r2SCAN with HSE06's shift gives a-Hf24.3Sc10.9O64.9 (remark: a learned potential made the glass) a theoretical optical band gap (Tauc) of 5.50 eV and a RI at 633 nm of 2.089. r2SCAN with HSE06's shift gives a-Ta24Mg8O68 (remark: a learned potential made the glass) a theoretical optical band gap (Tauc) of 4.70 eV and a RI at 633 nm of 2.049. r2SCAN with HSE06's shift predicts that amorphous Si91Mg9 oxynitride with 38% N (remark: a learned potential made the glass) has a theoretical optical band gap (Tauc) of 5.28 eV and a RI at 633 nm of 1.706. r2SCAN with HSE06's shift gives amorphous As35Ge17Se48 (remark: a learned potential made the glass; this method failed a lab check: Tauc gap, between like materials) a theoretical optical band gap (Tauc) of 1.37 eV. r2SCAN with HSE06's shift gives a-SnGeTeSe (atomic ratio Sn:Ge:Te:Se = 8:26:21:45) (remark: a learned potential made the glass; this method failed a lab check: Tauc gap, between like materials) a theoretical optical band gap (Tauc) of 0.736 eV. r2SCAN with HSE06's shift gives a-Al29.2Nb4.8Ta3O63.1 (remark: a learned potential made the glass) a theoretical optical band gap (Tauc) of 4.80 eV and a RI at 633 nm of 1.798. r2SCAN with HSE06's shift gives a-Al15.4Hf10.8Si9.7O64.1 (remark: a learned potential made the glass) a theoretical optical band gap (Tauc) of 5.96 eV and a RI at 633 nm of 1.761. r2SCAN with HSE06's shift predicts that amorphous Al54Sr46 oxynitride with 43% N (remark: a learned potential made the glass) has a theoretical optical band gap (Tauc) of 3.29 eV and a RI at 633 nm of 1.954. r2SCAN with HSE06's shift gives a-Hf25.4Si10.4O49.4N14.8 (remark: a learned potential made the glass) a theoretical optical band gap (Tauc) of 4.06 eV and a RI at 633 nm of 2.102. r2SCAN with HSE06's shift gives a-Al24B16O60 (remark: a learned potential made the glass) a theoretical optical band gap (Tauc) of 6.46 eV and a RI at 633 nm of 1.605. r2SCAN with HSE06's shift gives a-Si29.9Al4.1O66 (remark: a learned potential made the glass) a theoretical optical band gap (Tauc) of 7.39 eV and a RI at 633 nm of 1.479. r2SCAN with HSE06's shift gives a-Zr22.7La12.8O64.5 (remark: a learned potential made the glass) a theoretical optical band gap (Tauc) of 5.17 eV and a RI at 633 nm of 2.117. r2SCAN with HSE06's shift gives a-Zr23.6Hf6Ba5.6O64.8 (remark: a learned potential made the glass) a theoretical optical band gap (Tauc) of 5.26 eV and a RI at 633 nm of 2.084. r2SCAN with HSE06's shift predicts that a-Si30.8Al9.2O29.4N30.6 (remark: a learned potential made the glass) has a theoretical optical band gap (Tauc) of 5.05 eV and a RI at 633 nm of 1.820. r2SCAN with HSE06's shift gives amorphous In56Sn26Si18 oxide (remark: a learned potential made the glass) a theoretical optical band gap (Tauc) of 2.63 eV and a RI at 633 nm of 1.975. r2SCAN with HSE06's shift predicts that a-GeTeSe (atomic ratio Ge:Te:Se = 33:40:27) (remark: a learned potential made the glass; this method failed a lab check: Tauc gap, between like materials) has a theoretical optical band gap (Tauc) of 0.770 eV.